Ti-Nb-Ru-Ga compound TiNbRu3Ga (Amm2) / PET-OMat-S (machine-learned potential) / V/N: 14.9 Å3/atom
hafnium niobium carbide HfNbC (Fmmm) / DFT-PBEsol / V/N: 13.4 Å3/atom
Mg2Hg2SSe3 (P3m1), under biaxial strain of -1% in the (10-10) plane / DFT-r2SCAN / V/N: 26.8 Å3/atom
Co2NiSi3P6 (C2) / MACE-MPA-0 (machine-learned potential) / V/N: 16.5 Å3/atom